1. La4 Ni1 O8 Pd1 (C2/m): DFT (r2SCAN) (remark: not the ground state; doubtful: it includes the strain energy of another functional's geometry) heat of formation -2.78 eV per atom
2. Ag1 In1 Y2 Zn8 (Pmmm): DFT (r2SCAN) (remark: doubtful: it includes the strain energy of another functional's geometry) heat of formation -0.28 eV per atom
3. ordered Cd0.5Zn0.5O (P4/mmm): rev-vdW-DF2 heat of formation -1.08 eV per atom
4. Co6 Ge3 Hf1 Si3 (P-6m2): DFT (PBEsol) heat of formation -0.50 eV per atom